Simulation summary

r2SCAN+U run on Ag2Co3(P2O7)2 (P-1) finished: hole effective mass at 19 degrees from the crystallographic a direction = 3.9 m0, hole mass 20° off the (010) normal = 11 m0
r2SCAN+U run on Cs2NaMnF6 (I4/mmm) finished: ab-plane hole mass = 17 m0, m*_h,∥c = 7.2 m0
r2SCAN meta-GGA run on AgScGeS3 (Cmcm) finished: m_h* along b = 0.29 m0, m_h* along a = 0.85 m0, m*_h,∥c = 1.9 m0
r2SCAN meta-GGA run on CeThTiN4 (Cmcm) finished: m_h* along a = 0.22 m0, m*_h,∥c = 0.36 m0, m_h* along b = 2.1 m0
r2SCAN+rVV10 run on HgCN2 (P21/c) finished: m_h at 30° to the (001) plane normal = 0.61 m0, m_h* along b = 1.9 m0, hole effective mass at 30 degrees from the crystallographic a direction = 2.4 m0
r2SCAN+rVV10 run on K2BeSiSe4 (Fddd) finished: m_h* along b = 0.81 m0, m_h* along a = 0.81 m0, m*_h,∥c = 5.9 m0
r2SCAN meta-GGA run on Cs2RbGa9 (I-4m2) finished: ab-plane hole mass = 0.17 m0, m*_h,∥c = 0.89 m0
r2SCAN+U run on Na2CdUCl8 (P2/m) finished: hole eff. mass (3° from c) = 16 m0, effective hole mass along a direction tilted 3° from the normal to the b–c plane = 40 m0
r2SCAN+rVV10 run on RbSe3S (P-1) finished: effective mass of holes at an angle of 15° to [011] = 0.63 m0, effective hole mass along a direction tilted 14° from the normal to the b–c plane = 1.3 m0, effective mass of holes at 23° to the b-axis = 3.0 m0
r2SCAN+rVV10 run on KHgF (P4/nmm) finished: ab-plane hole mass = 0.20 m0
r2SCAN+rVV10 run on SrTeSe2 (Pmn21) finished: m_h* along a = 0.44 m0, m*_h,∥c = 0.45 m0, m_h* along b = 2.3 m0
r2SCAN meta-GGA run on DyAg5F8 (I-4) finished: ab-plane hole mass = 4.2 m0
r2SCAN meta-GGA run on KDy(SeO4)2 (P-3) finished: ab-plane hole mass = 12 m0, m*_h,∥c = 10 m0
r2SCAN+rVV10 run on BiBrCl4 (C2/c) finished: hole eff. mass (2° from c) = 3.4 m0, m_h* along b = 11 m0, effective hole mass along a direction tilted 2° from the normal to the b–c plane = 12 m0
r2SCAN meta-GGA run on SrCuNb2O6F (I-4m2) finished: ab-plane hole mass = 5.9 m0
r2SCAN meta-GGA run on Cs2YF5 (P4/mmm) finished: ab-plane hole mass = 24 m0, m*_h,∥c = 45 m0
r2SCAN+rVV10 run on CsBiBeS3 (P21/m) finished: m_h* along b = 0.84 m0, m_h at 18° to the (001) plane normal = 1.4 m0, hole effective mass at 18 degrees from the crystallographic a direction = 5.0 m0
r2SCAN meta-GGA run on Ru3Al2Si3 (P-1) finished: effective mass of holes at an angle of 19° to [1−10] = 0.10 m0, hole eff. mass (11° from c) = 0.33 m0, effective hole mass along a direction tilted 15° from the normal to the b–c plane = 0.56 m0
r2SCAN meta-GGA run on FeON (I4/mmm) finished: ab-plane hole mass = 1.7 m0, m*_h,∥c = 23 m0
r2SCAN+rVV10 run on Ba3Ta2S8 (P2/m) finished: m_h* along b = 0.60 m0, hole effective mass at 7 degrees from the crystallographic a direction = 1.1 m0, m_h at 7° to the (001) plane normal = 2.5 m0
r2SCAN+U run on CaNiVO(PO4)2 (Pnma) finished: m_h* along b = 11 m0
r2SCAN+rVV10 run on Na2LiAsBr6 (R3) finished: ab-plane hole mass = 4.5 m0, m*_h,∥c = 12 m0
r2SCAN meta-GGA run on ZnInAlF6 (Imma) finished: m_h* along a = 4.3 m0, m_h* along b = 17 m0, m*_h,∥c = 19 m0
r2SCAN meta-GGA run on Cr2ZrO8 (Pmn21) finished: m_h* along a = 3.4 m0, m*_h,∥c = 6.3 m0, m_h* along b = 9.6 m0